Computed values

## α-Al2O3 (R-3c), F on the O site (F_O), charge -1, C1 symmetry, atom: the defect's F, with 2 Al as neighbours
r2SCAN results
Al–F–Al bond angle: 115 °